Computed values

- clean GaN(10-10) surface, surface Ga atom (bonded to 3 N, and to Cl of the adsorbate; 0.1 Å below the adsorbate-free surface's top heavy atom) beside intact adsorbed SiMe3Cl, coverage 1.01 per nm²: HSE06 ΔSCF on r²SCAN+rVV10 geometries (remark: its lab check passed, but had no case like this; at best metastable, as a reacted form is lower) gallium 2p3/2 core-electron binding energy shift (ΔCEBE) from the same level in the substrate 0.63 eV